We ran rev-vdW-DF2 on Al(CH3CH(CH2)CH3)(acac) adsorbed on Al/Cu-terminated η2-CuAl(001) (axes b < c < a) (acac: acetylacetonate) and found that its longest Al-O bond length in the adsorbate is 1.88 Å and its longest C-O bond length in the adsorbate is 1.50 Å.